compound & space group & theory & mean hole mass in HSE06 [mₑ] \\
\hline
Ca(N3)2 & Fddd & HSE06 with spin-orbit coupling where it matters, averaged at 300 K, over all directions & 4.39 \\
Tl$_2$HgSnSe$_4$ & I$\bar{4}$2m & HSE06 with spin-orbit coupling where it matters, averaged at 300 K, over all directions & 0.47 \\
ordered CdTe$_{0.2}$S$_{0.8}$ & I$\bar{4}$m2 & HSE06 with spin-orbit coupling where it matters, averaged at 300 K, over all directions & 0.63 \\
ordered AgAlSe$_{1.5}$S$_{0.5}$ & C2 & HSE06 with spin-orbit coupling where it matters, averaged at 300 K, over all directions & 1.12 \\